DFT results

near-interface Si dangling bond with three Si back-bonds at HfSiO4/Si(001), 0.5 Å into the Si from interface 2, the lower (001) face of Si against HfSiO4, total charge +1, reaction: Si-H → bare Si + H in a nearby bond
functional: HSE
remark: one path at one site in one model; this method missed its lab check
ETS − EFS: 0.53 eV

amorphous oxide of In and Ga in the atomic ratio 2:1, Ga atom (bonded to 5 O at 1.84 to 2.05 Å), defect-free, quenched sample 8
functional: r2SCAN with semicore states
remark: such values missed their lab check; a learned potential made the glass
⁷¹Ga C_Q: -12.0 MHz

α-cristobalite SiO2(101) with 4.9 single silanols per nm², reaction O-H* + O-WF5* → (O)2WF4* + HF (later ligand exchange; following O-H* + WF6 → O-WF5* + HF; the grafted W is bonded to one O of the surface), 1.63 nm² cell
functional: rev-vdW-DF2//r2SCAN+rVV10
remark: r2SCAN+rVV10 missed its lab check on barriers
reaction barrier: 1.33 eV
Ea,rev (from adsorbed products): 0.40 eV

1T-HfS2, Fe interstitial
functional: HSE
remark: a lower state may be missing; this method missed its lab check on levels
no-phonon line energy for hole trapping by the defect in charge state +1: 1.47 eV
dFC (hole capture, initial charge state +1): 0.33 eV
average phonon energy for hole capture in charge state +1: 30 meV
lower bound on the Huang–Rhys factor S for hole capture in charge state +1: 11.1
classical barrier for nonradiative hole capture in charge state +1: 0.98 eV
emission peak energy for radiative hole capture in charge state +1: 1.14 eV

bare (111)-oriented Pt, band of the Mo-Cl stretch of Cl bonded to Mo (one mode per cell) at the reacting site after the step MoO2Cl2 → MoO2Cl* + Cl*, 1.1 nm² cell
functional: rev-vdW-DF2
remark: the product may have lower forms
d_avg of the bonds involved in the stretching mode: 2.262 Å

Si2N2O (Cmc21), B on Si's site next to O on N's site, charge +1, spin 1/2, about C1 symmetry, nucleus: Si with 1 O at 1.61 Å and 3 N at 1.70 to 1.84 Å, 1.84 Å from the atom with the most spin
functional: HSE
∫(ρ↑ − ρ↓) dV over the atom's Voronoi cell: -0.007 electrons
l = 0 projected spin population in the atom's PAW sphere: -0.003 electrons
atomic p spin population ρp (PAW sphere): -0.009 electrons

β-SiC, Mn interstitial, charge +1, no free-carrier scattering, 1e20 defects/cm³
functional: r2SCAN + T-matrix and Boltzmann transport
remark: this method missed its lab check on dopants that give free carriers; the defect's scattering is probably a little low; may not be converged in the phonon mesh
LTC at 300 K with a 20 nm boundary MFP: 29.0 W/mK
LTC at 300 K with a 100 nm boundary MFP: 65.1 W/mK
LTC at 300 K with a 1000 nm boundary MFP: 123 W/mK

reaction NiCp(NO)* → Ni(NO)* + (Cp)* on Ni/Si-terminated NiSi(111) precovered with 5.2 CH3 per nm², 1.16 nm² cell
functional: harmonic transition-state theory on r2SCAN+rVV10//rev-vdW-DF2
remark: the same calculation in rev-vdW-DF2 missed its lab check on clean surfaces' barriers; the layer rearranges into a higher form than its reference, and a lower one may exist; an adsorbed state may be short-lived; a lower path may have been missed; may be too fast, as any rise to the separated fragments isn't counted
log10(kf/s⁻¹) at 200 °C: -8.6
log10(kf/s⁻¹) at 300 °C: -4.6
log10(kf/s⁻¹) at 400 °C: -1.8

amorphous oxide of Ga and Zn in the atomic ratio 1:2, O atom (bonded to 1 Ga and 2 Zn; 2.69 Å from the defect) at interstitial H (charge -1; as H on metal; nearest metals Zn at 1.6 Å, Zn at 1.6 Å, Ga at 3.0 Å, Zn at 3.5 Å and Zn at 3.6 Å)
functional: LAK on r2SCAN geometries
remark: such values missed their lab check; a learned potential made the glass; usually not the lowest form at this charge; includes a lasting rearrangement of the glass
¹⁷O quadrupole coupling C_Q (eQV_zz/h): 4.60 MHz

gas-phase ion-pair formation e⁻ + Cu(OH)(iPr-amd) → Cu(iPr-amd)⁺ + OH⁻ + e⁻, iPr-amd: N,N'-diisopropylacetamidinato
functional: PBE0-D3(BJ)//ωB97X-D3(BJ)
remark: not checked against measurements
thermodynamic threshold (T = 0 K): 8.25 eV

adsorbed NO on Si/Ti-terminated Ti5Si3(0001)
functional: optB88-vdW//rev-vdW-DF2
remark: the same calculation in rev-vdW-DF2 missed its lab check; the program warned about an electronic state
adsorption energy ΔE_ads (exothermic negative): -4.68 eV
E_form (ref. NH3(g), H2O(g), H2(g)): -0.58 eV

C (Fd-3m), Se on C's site, charge +1, 1 unpaired electron, no free-carrier scattering
functional: HSE06 (partly with r2SCAN force constants) + T-matrix and Boltzmann transport
remark: the same calculation in r2SCAN missed its lab check on dopants that give free carriers; leaves out scattering by the defect's spin or reorientation; from a small supercell, whose images affect the defect strongly
critical defect concentration for a 10% drop in κL at 300 K: 6.2e+17 cm⁻³
critical defect concentration for a 50% drop in κL at 300 K: 9.8e+18 cm⁻³

amorphous Si44O66 cell representing SiOₓ at x = 1.5, one N2 molecule
functional: PBE0-D3(BJ) on r2SCAN+rVV10 geometries
remark: not checked against measurements; the glass is a bond-switching model; in some cells the top is approximate, as no saddle converged
median permeation barrier over 5 cells (highest point on the lowest-barrier path through the glass, relative to the free gas): 1.04 eV

bare α-Al2O3(0001), O atom (bonded to C, and to Al of the surface) of intact adsorbed HCHO, coverage 0.73 per nm²
functional: r2SCAN on r2SCAN+rVV10 geometries
initial-state Bader charge of O (no core hole): -1.36 e
Bader charge of O with the core hole (hole charge included): -0.74 e
increase in the adsorbate's Bader electron population with the core hole (an overestimate of the charge transfer): 0.25

rhombohedral Bi2Te3, Be incorporated on the Bi sublattice, in the growth that favours it most, with chemical potentials relative to the elements of -0.92 eV for Be and -0.67 eV for Bi
functional: r2SCAN+rVV10 with HSE06 band edges
remark: not checked against measurements
formation energy at the VBM for charge state +1: 1.57 eV
formation energy at the VBM for charge state -1: 1.27 eV
formation energy for EF in the middle of the band gap: 0.85 eV

bare Ir(111), ordered monolayer of the alkyne C20H38 (R-C≡CH → RCC* + ½ H2, R = octadecyl), 4.49 molecules per nm², 2 per cell
functional: r2SCAN+rVV10 on rev-vdW-DF2 geometries
remark: not checked against measurements; a thicker slab probably binds a little more strongly
grafting energy per molecule from the vapour onto the ungrafted surface (favourable when negative): -3.34 eV

WN (Pm-3m), interstitial Ge (Ge_i) diffusion
functional: optB86b-vdW on r2SCAN geometries
remark: not checked against measurements
migration energy for three-dimensional diffusion: 4.82 eV
highest saddle-point energy along the Ge diffusion path relative to bulk Ge: 7.44 eV

Si(100)-(2×1):H (one H on each dimer atom) after adsorbing 2.5 HF per nm², removal of one surface atom as SiF2(g), 1.18 nm² cell
functional: RPBE//r2SCAN+rVV10
remark: not checked against measurements; a rebuilt layer, which a real surface needn't reach; an upper bound
ΔE_removal at the most favorable site found, with any ligands drawn from the surface: 1.42 eV

reaction in which HF, acting with H3PO4, splits the Si–O bond of Si(CH3)(OH)2–OSiH3 (a cluster model of a low-dielectric-constant organosilicate) in water, 3 further explicit waters, etchant at 1 mol/L, its parts already together, associative path
functional: ωB97M-V/SMD//B3LYP-D4
remark: this method missed its lab check
Gibbs free energy of the reactant complex relative to the separated reactants at 25 °C: 23.5 kJ/mol

monoclinic ZrO2, C–C complex (C_O–C_O), charge +1, at a 3-fold site of O, C1 symmetry, local vibrational mode: the only one, mainly a stretch of C-C
functional: r²SCAN
mode kinetic energy fraction on the second of the defect's two C atoms: 0.51
KE(C)/KE(mode) for one of the defect's two C atoms: 0.49

HfO2 (P42/nmc), interstitial Co, in the growth that favours it most, with chemical potentials relative to the elements of 0 eV for Co
functional: r2SCAN with HSE06 band edges
remark: a lower state may be missing; an unsure finite-size correction; not checked against measurements
formation energy at the VBM for charge state +7: -12.07 eV

amorphous oxide of In and Zn in the atomic ratio 1:1, Zn atom (bonded to 4 O; 3.05 Å from the defect) (the higher in coupling of 2 such) at interstitial H (charge +1; as a hydroxyl; nearest metals In at 2.6 Å, In at 2.7 Å, In at 2.8 Å, Zn at 3.0 Å and In at 3.1 Å)
functional: r²SCAN
remark: such values missed their lab check; a learned potential made the glass
zinc-67 quadrupolar coupling C_Q: 21.0 MHz
EFG tensor asymmetry: 0.44

bare Ru(0001), band of the Al-C stretch of CH3 bonded to Al (one mode per cell) at the reacting site after the step AlMe2(OiPr) → AlMe(OiPr)* + Me*, 1.0 nm² cell
functional: rev-vdW-DF2
remark: not checked against measurements; the product may have lower forms
infrared intensity per cell for polarization perpendicular to the surface: 15 km/mol

cassiterite (SnO2), Zn incorporated on the Sn sublattice, charge +1, spin 3/2, about Cs symmetry, nucleus: Sn with 6 O at 2.06 to 2.09 Å, 4.24 Å from the atom with the most spin, mean of 2 alike
functional: PBEsol on HSE06 geometries
remark: a lower, rearranged state exists; not a gapped ground state in this method; the isotropic part lacks core polarization
isotropic component of the tin-119 hyperfine tensor: 13.2 MHz
axial component b of the tin-119 hyperfine tensor (A∥ = A_iso + 2b): -0.47 MHz